Calculated properties

NiMn7O16 (P2/m, monoclinic), (201) slab / the study of adsorption in HSE06+D4 (starting from r2SCAN's structures) / ΔE_ads(NH3) at the HSE06-D4 level -1.80 eV